Computed values

With PBE, we obtain for tetragonal Ti₂OsIrCu (I4mm) a magnetic moment of 0.00 μ_B/atom.
Calculations on monoclinic Li₂YScO₄ (P2/c) with PBEsol yield an atomic volume of 11.2 A^3/atom.
Calculations on cubic Ra₂PdTeO₆ (Fm-3m) with HSE06 yield a calculated lowest direct bandgap of 1.70 eV.
Calculations on rhombohedral CaRh₆As₄ (R-3m) with r2SCAN yield a magnetic moment of 0.00 μ_B/atom.
Calculations on rhombohedral Li₂CrS₂Cl (R-3m) with r2SCAN yield an atomic volume of 16.0 A^3/atom.
Calculations on WMo2O6 (P-31m) with r2SCAN yield a mass per unit volume of 8.05 g/cm3, a decomposition energy (negative if stable) of 11 meV/atom and a cohesive energy of the solid of 6.13 eV per atom.
Calculations on cubic Ti₄H₇ (P-43m) with PBE yield a magnetic moment of 0.00 μ_B/atom.
With r²SCAN+rVV10, we obtain for orthorhombic PbCO₃ (Pmmn) a mass per unit volume of 7.34 g/cm3, a decomposition energy (negative if stable) of 68 meV/atom and a cohesive energy of the solid of 5.33 eV per atom. When PbCO3 (Pnma) is measured, the cohesive energy is 2358.3 kJ/mol (standard enthalpy of atomisation at 298 K). When PbCO3 (cerussite, aragonite type, Pnma) is measured, the density is 6.55 g/cm³ (specific gravity).
Calculations on tetragonal WRu₃Ga₂ (P4/nmm) with r2SCAN yield a calculated energy gap of 0.00 eV.
Calculations on cubic Cs₂HgSe (Fm-3m) with PBE yield a magnetic moment of 0.00 μ_B/atom.
With HSE06, we obtain for triclinic Mg₅TeO₆(TeO₃)₂ (P1) a calculated lowest direct bandgap of 4.79 eV.
With r²SCAN+rVV10, we obtain for monoclinic Tl₂HgSb₂Te₅ (Cm) a magnetic moment of 0.00 μ_B/atom.